Computed values

GGA-PBEsol run on ScZr3N4 (space group Pm-3m) finished: ΔEf = -2.00 eV atom⁻¹